[rev-vdW-DF2] Hf(NH3)Cl* → Hf(NH2)Cl* + H* on Hf/N-terminated HfN(100) (remark: the barrier may be too low, as DFT didn't follow the whole path): N-H distance in the transition state (breaking bond) = 1.28 Å, magnitude of the transition state's imaginary frequency (rigid slab) = 1160 cm-1, net Bader charge on the adsorbate in the transition state = -0.14 e, zero-point correction to the forward barrier = -0.18 eV